DFT results

Formula	Case	Method	In–S distance (center to ligand) [Å]	θ_S-In-S [degrees]
gaseous In(SH)3	name: tris(sulfanyl)indium	ωB97X-D3(BJ)	2.357	120